Computed values

[RPBE//rev-vdW-DF2] I adatom on the mixed Co/Si-terminated CoSi(100) surface with 1.9 Cp per nm² preadsorbed, in-plane cell area 1.56 nm² (remark: the same calculation in rev-vdW-DF2 missed its lab check on clean surfaces): adsorption energy (negative if bound) = -2.23 eV
[r2SCAN] amorphous In-Ga-Zn oxide (In:Ga:Zn = 1:1:2), In atom (neighbours O at 2.07, 2.08, 2.11 and 2.12 Å; nearest metal Zn at 2.91 Å; 4.34 Å from the defect) at an O vacancy with one H 3.6 Å away (charge 0; as H on metal; the missing O was bonded to 1 In, 1 Ga and 2 Zn; the metals nearest to the vacant site are In at 2.0 Å, In at 2.0 Å, Zn at 2.1 Å, Ga at 2.6 Å and Zn at 3.3 Å) (remark: not checked against measurements; a learned potential made the glass; it may ionize in a larger cell; this method's Ga and In couplings were 30 to 70% too small in two measured radicals; the isotropic part lacks core polarization; this form is never the stable one in HSE06): isotropic ¹¹⁵In hyperfine coupling = 171 MHz, principal ¹¹⁵In hyperfine value (smallest in size) = 170 MHz, principal ¹¹⁵In hyperfine value (middle in size) = 170 MHz, principal ¹¹⁵In hyperfine value (largest in size) = 174 MHz
[RPBE ΔSCF on r²SCAN+rVV10 geometries] uncovered (111) face of copper, N atom (bonded to 2 C and Hf; N-C 1.45 to 1.46 Å, N-Hf 2.06 Å) of intact adsorbed Hf(NEtMe)4, at a coverage of 0.67/nm² (remark: not checked against measurements; the hole is probably overscreened in this small cell; a charge-transfer final state, so the main line may lie higher): core-level N 1s binding-energy shift (relative to N bonded to 2 C and Hf in gaseous Hf(NEtMe)4, after adding the adsorbate-free surface's work function) = -0.13 eV
[LAK on r²SCAN geometries] indium zinc oxide (amorphous, 1 In per 5 Zn), Zn atom (bonded to 3 O and 1 H; to 3 O without the defect; 1.68 Å from the defect) at interstitial H (charge -1; as H on metal; nearest metals Zn at 1.7 Å, Zn at 1.7 Å, Zn at 2.9 Å, Zn at 3.1 Å and Zn at 3.2 Å) (remark: such values missed their lab check; a learned potential made the glass; usually not the lowest form at this charge): quadrupole coupling C_Q of ⁶⁷Zn = 19.1 MHz
[PBE0-D3(BJ)/SMD//B3LYP-D4] the aqueous cleavage of the Si-O bond of SiF3-OSiF3 (a cluster model of SiO2) by HF, 3 further explicit waters, etchant at 1 mol/L, associative path (remark: this method missed its lab check): Gibbs energy of the product complex relative to the separated reactants (25 °C) = 2.6 kJ/mol
[rev-vdW-DF2] clean Al(111) single-crystal surface, ordered monolayer of the thiol C2H6S (R-SH → RS* + ½ H2, R = ethyl), 3.63 molecules/nm², 1 per cell (remark: not checked against measurements; a thicker slab binds a little more weakly): reaction energy per molecule (from the uncoated surface and the gas, negative if favourable) = -1.30 eV, reaction energy per area (from the uncoated surface and the gas, negative if favourable) = -4.7 eV/nm²
[TASK on r²SCAN geometries] substitutionally Ti-doped Zn2SnO4 (P4122) (6.25% of Zn sites, 1.5×10²¹ cm⁻³), neutral impurity under periodic boundary conditions, site surrounded by 6 O, site-symmetry group 2, cell held at the undoped r2SCAN lattice, without spin-orbit coupling (remark: the same calculation in HSE06 missed its lab check): optical effective mass along c (undoped host with as many electrons in rigid bands) = 0.482 m_e, optical effective mass perpendicular to c (undoped host with as many electrons in rigid bands) = 0.489 m_e
[HSE06 on r²SCAN+rVV10 geometries] SnSSe/ZrSe2 van der Waals bilayer in AbC AbC stacking, upper SnSSe layer with Se facing ZrSe2, S facing vacuum and Sn in between, anion positions in capital letters, lowest plane first, strained to remove the lattice mismatch (remark: not checked against measurements): calculated band gap = 1.0 eV